Calculated properties

Compound & Symmetry & System & Functional & Remark & Result \\
\hline
Nb3W2 & C2/m & - & DFT (PBEsol) & - & DOS near E$_F$ (about ±0.4 eV) 0.807 states/eV per atom \\
CaSb$_3$ & C2/m & neutral V$_{Sb}$ (5-fold site), 32-site supercell & optB88-vdW & - & DOS near E$_F$ (about ±0.4 eV) 0.249 states/eV per atom \\
V3S5 & P1 & - & r2SCAN meta-GGA & doubtful: the average over energy may be far from the value at the Fermi level itself, and can even change the other way & DOS near E$_F$ (about ±0.4 eV) 0.324 states/eV per atom; spin polarisation in the vicinity of the Fermi level -9.11 % \\
Ta$_4$AlC$_3$ & P6$_3$/mmc & Cd$_{Al}$, Cd doping level: 25% & SCAN & - & DOS near E$_F$ (about ±0.4 eV) 0.279 states/eV per atom \\
Pt$_4$SSe$_4$Te$_3$ & Pm & neutral V$_{Pt}$ (site 4 of 4), 24-site supercell & r2SCAN+rVV10 & - & DOS near E$_F$ (about ±0.4 eV) 0.330 states/eV per atom \\
Ta2MoCo9 & P-3m1 & neutral Co vacancy (next to 8 Co, 1 Mo and 3 Ta), 36-atom cell & DFT (PBEsol) & - & DOS near E$_F$ (about ±0.4 eV) 0.983 states/eV per atom \\
Hf$_3$Nb$_6$Al$_5$Hg & Pmc2$_1$ & distant pair & r2SCAN meta-GGA & - & DOS near E$_F$ (about ±0.4 eV) 0.704 states/eV per atom; energy change ΔE on forming the pair from isolated defects -0.026 eV \\
Ru$_3$PtPd$_2$Si$_3$ & Pm & - & DFT (PBEsol) & - & DOS near E$_F$ (about ±0.4 eV) 0.702 states/eV per atom \\